First-principles data

When a neutral oxygen monovacancy in K3NiO2 in P4_12_12, tetragonal (simulation box of 24 atoms) is calculated with r²SCAN, the theoretical width of the largest electronic gap close to E_F is 0.774 eV and the theoretical energy gap between occupied and unoccupied states is 0.774 eV.
When substitutional tantalum on the aluminum site (site 2 of 2) in Al4O7Sr in C2/c, monoclinic (sublattice concentration 1/8) is calculated with r²SCAN, the theoretical width of the largest electronic gap close to E_F is 2.998 eV and the theoretical energy gap between occupied and unoccupied states is 1.703 eV. In experiments on Al4O7Sr (C2/c), the optical gap is 5.11 eV (powder, doped with 15% Dy3+, combustion synthesis, UV absorption).